First-principles data

Crystal  Space group  Case  expt.  Functional  Remark  Result
ThHg2 intermetallic  P63/mmc, no. 194  (11-20) face, 4.8 Å slab  -  r²SCAN  -  γ_surf 1.00 J m-2
CdAs2O6  P-31m, no. 162  point defect Va(As)[0], 27-atom host supercell  -  GGA-PBEsol  -  average nearest-neighbor outward relaxation at the defect site 0.093 angstrom; maximum atomic displacement in the host lattice 0.099 angstrom
ordered Cd0.5Zn0.5S0.75Te0.25  Pm, no. 6  -  -  GGA-PBE  -  average volume per atom 25.4 Å³ per atom
rubidium potassium selenide RbKSe3  Cm, no. 8  -  -  PET-OMat-S+D3(BJ) (machine-learned potential)  -  bulk modulus B 18 GPa
ordered Ga0.25Al0.75P  P1, no. 1  point defect Ga(P)[0] (site 2 of 4), 32-atom host supercell  -  GGA-PBEsol  doubtful: it relaxed to a cell whose proportions differ from the given one's by over 8%  total magnetic moment per cell 1.984 μB; largest local magnetic moment (spin contribution) 0.340 μB
Zr2CN  R-3m, no. 166  point defect P(N), 1 in every 7 substituted  -  MACE-MPA-0 (machine-learned potential)  -  substitution energy 2.21 eV
TiSi  Cmmm  (100) surface, 3.6 Å film  bulk TiSi (Pnma): band gap = 0 eV (metallic, no gap)  rVV10  -  calculated band gap Eg 0.00 eV
ordered Al0.5In0.5Se  P1, no. 1  -  -  r2SCAN+D3(BJ)  -  maximum phonon frequency at Γ (simulation cell) 351.5 cm-1